Sc$_{2}$RuAg (No. 225) by r2SCAN+rVV10 → crystal density 7.04 g/cc, decomposition energy (negative if stable) 77 meV atom⁻¹, E$_{coh}$ 5.01 eV atom⁻¹, density of states at the Fermi energy 0.56 per eV per atom
ScFeAl (Cmcm) by DFT (r2SCAN) → crystal density 4.37 g/cc, decomposition energy (negative if stable) 0 meV atom⁻¹, E$_{coh}$ 4.47 eV atom⁻¹, density of states at the Fermi energy 0.58 per eV per atom
HfTiRe (No. 74) by DFT (r2SCAN) → crystal density 12.98 g/cc, decomposition energy (negative if stable) -27 meV atom⁻¹, density of states at the Fermi energy 1.04 per eV per atom
Hg$_{7}$Cd$_{24}$RuTe$_{32}$ (No. 111) by r2SCAN+rVV10 → crystal density 6.26 g/cc, E$_{coh}$ 2.32 eV atom⁻¹